Calculations on quaternary Heusler CoFeMnGe (110) with r2SCAN yield a work function Φ of 4.73 eV.
With r2SCAN, we obtain for LaF (P-3m1, no. 164) a heat of formation of -2.97 eV atom⁻¹.
Calculations on Mn3SrO4 (211) (P-43m, no. 215) with r2SCAN+U (remark: may be polar) yield a surface formation energy of 0.96 J/m^2.
With r2SCAN+rVV10, we obtain for WCuNO6 (P-1, no. 2) a V/N of 11.3 Å³ per atom.